Relaxed structures from a DFT study of atomic O adsorbed on Mo(321) precovered with 7.2 Cl per nm²

They can include metastable forms and reference structures, such as a clean host or a free molecule. Learned potentials proposed many of the starting structures, and made any amorphous part.

A slab (Cl8Mo66O), relaxed in rev-vdW-DF2 with the first 30 atoms held:
75
Lattice="9.9571 0 0 -1.9914 11.1768 0 0 0 22.5" pbc="T T F"
Mo 0 0 6
Mo 7.966 1.863 6
Mo 5.974 3.726 6
Mo 3.983 5.588 6
Mo 1.991 7.451 6
Mo 0 9.314 6
Mo 2.987 0.532 6.841
Mo 0.996 2.395 6.841
Mo 8.961 4.258 6.841
Mo 6.97 6.121 6.841
Mo 4.978 7.983 6.841
Mo 2.987 9.846 6.841
Mo 5.974 1.065 7.683
Mo 3.983 2.927 7.683
Mo 1.991 4.79 7.683
Mo 0 6.653 7.683
Mo 7.966 8.516 7.683
Mo 5.974 10.379 7.683
Mo 8.961 1.597 8.525
Mo 6.97 3.46 8.525
Mo 4.978 5.322 8.525
Mo 2.987 7.185 8.525
Mo 0.996 9.048 8.525
Mo -0.996 10.911 8.525
Mo 3.983 0.266 9.366
Mo 1.991 2.129 9.366
Mo 0 3.992 9.366
Mo 7.966 5.854 9.366
Mo 5.974 7.717 9.366
Mo 3.983 9.58 9.366
Mo 6.988 0.817 10.21
Mo 5.004 2.663 10.202
Mo 3.004 4.535 10.234
Mo 1.019 6.388 10.204
Mo -0.98 8.258 10.218
Mo 6.992 10.131 10.214
Mo 0.04 1.298 11.07
Mo 8.004 3.164 11.084
Mo 6.02 5.026 11.065
Mo 4.023 6.898 11.065
Mo 2.036 8.751 11.061
Mo 0.051 10.629 11.07
Mo 6.994 7.458 11.847
Mo 5.01 0.021 11.871
Mo 2.995 1.867 11.9
Mo 1.014 3.737 11.853
Mo -0.989 5.589 11.909
Mo 4.984 9.317 11.859
Mo 3.997 4.186 12.704
Mo 0.016 7.891 12.707
Mo 8.008 0.451 12.802
Mo 5.95 2.343 12.816
Mo 1.972 6.04 12.827
Mo 8.02 9.738 12.763
Mo 1.007 1.207 13.501
Mo 8.982 2.914 13.477
Mo 6.959 4.955 13.517
Mo 5 6.619 13.471
Mo 2.98 8.643 13.495
Mo 0.977 10.329 13.479
Mo 6.028 9.041 14.238
Mo 0.004 5.29 14.343
Mo 3.862 10.89 14.272
Mo 3.97 1.573 14.371
Mo 1.916 3.411 14.363
Mo 7.892 7.176 14.412
O 5.787 10.982 14.806
Cl 7.036 3.075 15.094
Cl 3.089 6.808 15.121
Cl -0.923 10.538 15.117
Cl 3.652 3.303 16.093
Cl -0.317 6.955 16.115
Cl 0.477 3.845 16.318
Cl 4.883 0.35 16.388
Cl 6.632 8.074 16.387

A slab (Cl8Mo66O), relaxed in rev-vdW-DF2 with the first 30 atoms held:
75
Lattice="9.9571 0 0 -1.9914 11.1768 0 0 0 22.5" pbc="T T F"
Mo 0 0 6
Mo 7.966 1.863 6
Mo 5.974 3.726 6
Mo 3.983 5.588 6
Mo 1.991 7.451 6
Mo 0 9.314 6
Mo 2.987 0.532 6.841
Mo 0.996 2.395 6.841
Mo 8.961 4.258 6.841
Mo 6.97 6.121 6.841
Mo 4.978 7.983 6.841
Mo 2.987 9.846 6.841
Mo 5.974 1.065 7.683
Mo 3.983 2.927 7.683
Mo 1.991 4.79 7.683
Mo 0 6.653 7.683
Mo 7.966 8.516 7.683
Mo 5.974 10.379 7.683
Mo 8.961 1.597 8.525
Mo 6.97 3.46 8.525
Mo 4.978 5.322 8.525
Mo 2.987 7.185 8.525
Mo 0.996 9.048 8.525
Mo -0.996 10.911 8.525
Mo 3.983 0.266 9.366
Mo 1.991 2.129 9.366
Mo 0 3.992 9.366
Mo 7.966 5.854 9.366
Mo 5.974 7.717 9.366
Mo 3.983 9.58 9.366
Mo 6.983 0.817 10.231
Mo 5.002 2.66 10.203
Mo 3.009 4.533 10.215
Mo 1.017 6.392 10.196
Mo -0.992 8.259 10.229
Mo 6.992 10.127 10.215
Mo 0.02 1.304 11.098
Mo 7.997 3.17 11.084
Mo 6.028 5.026 11.059
Mo 4.03 6.906 11.06
Mo 2.031 8.76 11.062
Mo 0.039 10.632 11.08
Mo 1.029 3.731 11.816
Mo 5.002 0.01 11.863
Mo 2.996 1.865 11.905
Mo -0.975 5.564 11.908
Mo 6.994 7.459 11.855
Mo 4.994 9.31 11.87
Mo 4.013 4.216 12.697
Mo 0.016 7.863 12.703
Mo 7.995 0.43 12.787
Mo 5.95 2.339 12.807
Mo 2.024 6.053 12.773
Mo 7.988 9.748 12.847
Mo 1.016 1.155 13.524
Mo 6.964 4.966 13.507
Mo 5.003 6.61 13.472
Mo 2.989 8.633 13.492
Mo 0.95 10.353 13.508
Mo 8.982 2.944 13.563
Mo 3.982 1.579 14.346
Mo 1.942 3.483 14.277
Mo 0.064 5.252 14.264
Mo 6.018 8.99 14.287
Mo 3.798 10.848 14.288
Mo 7.925 7.146 14.438
O -0.846 10.504 14.405
Cl 6.947 3.14 15.101
Cl 3.102 6.818 15.142
Cl 5.932 11.165 15.48
Cl 0.284 2.214 15.762
Cl 3.576 3.324 16.092
Cl -0.464 6.406 16.276
Cl 4.598 0.209 16.356
Cl 6.71 8.009 16.406

A slab (Cl8Mo66O), relaxed in rev-vdW-DF2 with the first 30 atoms held:
75
Lattice="9.9571 0 0 -1.9914 11.1768 0 0 0 22.5" pbc="T T F"
Mo 0 0 6
Mo 7.966 1.863 6
Mo 5.974 3.726 6
Mo 3.983 5.588 6
Mo 1.991 7.451 6
Mo 0 9.314 6
Mo 2.987 0.532 6.841
Mo 0.996 2.395 6.841
Mo 8.961 4.258 6.841
Mo 6.97 6.121 6.841
Mo 4.978 7.983 6.841
Mo 2.987 9.846 6.841
Mo 5.974 1.065 7.683
Mo 3.983 2.927 7.683
Mo 1.991 4.79 7.683
Mo 0 6.653 7.683
Mo 7.966 8.516 7.683
Mo 5.974 10.379 7.683
Mo 8.961 1.597 8.525
Mo 6.97 3.46 8.525
Mo 4.978 5.322 8.525
Mo 2.987 7.185 8.525
Mo 0.996 9.048 8.525
Mo -0.996 10.911 8.525
Mo 3.983 0.266 9.366
Mo 1.991 2.129 9.366
Mo 0 3.992 9.366
Mo 7.966 5.854 9.366
Mo 5.974 7.717 9.366
Mo 3.983 9.58 9.366
Mo 6.991 0.819 10.214
Mo 4.998 2.684 10.226
Mo 3.014 4.526 10.206
Mo 1.009 6.396 10.232
Mo -0.977 8.251 10.203
Mo 6.98 10.128 10.222
Mo 0.041 1.313 11.074
Mo 8.005 3.167 11.079
Mo 6.014 5.038 11.084
Mo 4.018 6.894 11.054
Mo 2.024 8.767 11.066
Mo 0.042 10.613 11.053
Mo 4.983 9.339 11.846
Mo 4.988 0.007 11.87
Mo 3.021 1.874 11.865
Mo 1.006 3.726 11.898
Mo -0.974 5.603 11.858
Mo 6.97 7.458 11.884
Mo 2 6.049 12.708
Mo 7.965 9.753 12.7
Mo 7.975 0.428 12.805
Mo 6.018 2.315 12.788
Mo 3.964 4.203 12.814
Mo -0.019 7.903 12.824
Mo 0.999 1.01 13.459
Mo 8.992 3.079 13.505
Mo 6.997 4.8 13.483
Mo 4.947 6.815 13.467
Mo 2.996 8.485 13.472
Mo 0.99 10.501 13.492
Mo 3.844 1.539 14.3
Mo 3.988 10.887 14.308
Mo 2.001 3.434 14.35
Mo -0.041 5.28 14.376
Mo 7.934 7.148 14.377
Mo 5.927 9.014 14.408
Cl 9.104 1.207 15.107
Cl 5.053 5.013 15.106
Cl 1.062 8.665 15.119
Cl 5.969 1.941 15.472
O 7.164 8.329 15.691
Cl 1.779 5.191 16.039
Cl 2.705 2.112 16.369
Cl 8.677 5.918 16.386
Cl 4.761 9.939 16.407

A slab (Cl8Mo66O), relaxed in rev-vdW-DF2 with the first 30 atoms held:
75
Lattice="9.9571 0 0 -1.9914 11.1768 0 0 0 22.5" pbc="T T F"
Mo 0 0 6
Mo 7.966 1.863 6
Mo 5.974 3.726 6
Mo 3.983 5.588 6
Mo 1.991 7.451 6
Mo 0 9.314 6
Mo 2.987 0.532 6.841
Mo 0.996 2.395 6.841
Mo 8.961 4.258 6.841
Mo 6.97 6.121 6.841
Mo 4.978 7.983 6.841
Mo 2.987 9.846 6.841
Mo 5.974 1.065 7.683
Mo 3.983 2.927 7.683
Mo 1.991 4.79 7.683
Mo 0 6.653 7.683
Mo 7.966 8.516 7.683
Mo 5.974 10.379 7.683
Mo 8.961 1.597 8.525
Mo 6.97 3.46 8.525
Mo 4.978 5.322 8.525
Mo 2.987 7.185 8.525
Mo 0.996 9.048 8.525
Mo -0.996 10.911 8.525
Mo 3.983 0.266 9.366
Mo 1.991 2.129 9.366
Mo 0 3.992 9.366
Mo 7.966 5.854 9.366
Mo 5.974 7.717 9.366
Mo 3.983 9.58 9.366
Mo 6.989 0.817 10.213
Mo 5.002 2.659 10.197
Mo 3.006 4.536 10.227
Mo 1.019 6.388 10.203
Mo -0.98 8.253 10.22
Mo 6.991 10.132 10.214
Mo 0.03 1.303 11.079
Mo 7.997 3.159 11.082
Mo 6.023 5.028 11.068
Mo 4.027 6.901 11.064
Mo 2.037 8.753 11.06
Mo 0.052 10.63 11.068
Mo 1.013 3.728 11.833
Mo 7 7.463 11.848
Mo 5.012 0.022 11.874
Mo 3.002 1.863 11.889
Mo -0.984 5.569 11.929
Mo 4.988 9.316 11.858
Mo 3.999 4.192 12.69
Mo 0.021 7.889 12.708
Mo 8.016 0.451 12.812
Mo 5.943 2.345 12.81
Mo 1.985 6.042 12.813
Mo 8.026 9.735 12.768
Mo 1.024 1.173 13.48
Mo 6.95 4.968 13.516
Mo 5.003 6.628 13.479
Mo 2.99 8.642 13.498
Mo 0.981 10.328 13.477
Mo 8.996 2.908 13.563
Mo 6.039 9.037 14.243
Mo 1.938 3.407 14.305
Mo 0.017 5.284 14.311
Mo 3.866 10.889 14.271
Mo 3.958 1.577 14.379
Mo 7.918 7.173 14.433
O 5.789 10.976 14.812
Cl 6.922 3.083 15.067
Cl 3.088 6.805 15.125
Cl -0.904 10.531 15.132
Cl 0.104 3.434 16.041
Cl 3.503 3.261 16.159
Cl -0.348 6.774 16.193
Cl 4.9 0.371 16.387
Cl 6.674 8.104 16.397

A slab (Cl8Mo66), relaxed in rev-vdW-DF2 with the first 30 atoms held:
74
Lattice="9.9571 0 0 -1.9914 11.1768 0 0 0 22.5" pbc="T T F"
Mo 0 0 6
Mo 7.966 1.863 6
Mo 5.974 3.726 6
Mo 3.983 5.588 6
Mo 1.991 7.451 6
Mo 0 9.314 6
Mo 2.987 0.532 6.841
Mo 0.996 2.395 6.841
Mo 8.961 4.258 6.841
Mo 6.97 6.121 6.841
Mo 4.978 7.983 6.841
Mo 2.987 9.846 6.841
Mo 5.974 1.065 7.683
Mo 3.983 2.927 7.683
Mo 1.991 4.79 7.683
Mo 0 6.653 7.683
Mo 7.966 8.516 7.683
Mo 5.974 10.379 7.683
Mo 8.961 1.597 8.525
Mo 6.97 3.46 8.525
Mo 4.978 5.322 8.525
Mo 2.987 7.185 8.525
Mo 0.996 9.048 8.525
Mo -0.996 10.911 8.525
Mo 3.983 0.266 9.366
Mo 1.991 2.129 9.366
Mo 0 3.992 9.366
Mo 7.966 5.854 9.366
Mo 5.974 7.717 9.366
Mo 3.983 9.58 9.366
Mo 6.982 0.813 10.22
Mo 4.995 2.663 10.206
Mo 3.012 4.532 10.228
Mo 1.021 6.387 10.211
Mo -0.98 8.245 10.234
Mo 6.991 10.117 10.202
Mo 0.022 10.62 11.033
Mo 0.028 1.313 11.066
Mo 7.992 3.19 11.072
Mo 6.03 5.038 11.066
Mo 4.029 6.913 11.075
Mo 2.029 8.757 11.065
Mo 4.97 0.009 11.837
Mo 1.02 3.715 11.837
Mo 2.998 1.851 11.907
Mo -0.963 5.572 11.918
Mo 6.994 7.482 11.879
Mo 4.991 9.314 11.891
Mo 7.973 0.46 12.69
Mo 4.001 4.216 12.715
Mo 0.018 7.957 12.74
Mo 5.965 2.336 12.8
Mo 2.017 6.05 12.787
Mo 7.949 9.79 12.799
Mo 0.988 1.042 13.454
Mo 6.981 4.963 13.512
Mo 5.017 6.643 13.474
Mo 3.028 8.628 13.491
Mo 1.004 10.37 13.496
Mo 8.96 2.9 13.582
Mo 3.962 1.572 14.28
Mo 1.886 3.43 14.298
Mo 0.064 5.232 14.268
Mo 3.896 10.867 14.308
Mo 7.958 7.165 14.412
Mo 6.019 9.096 14.375
Cl 6.945 3.119 15.107
Cl 3.11 6.815 15.143
Cl 0.212 1.908 15.662
Cl 1.829 10.829 15.92
Cl 3.504 3.142 16.143
Cl 5.411 10.734 16.179
Cl -0.402 6.446 16.254
Cl 6.712 7.865 16.385
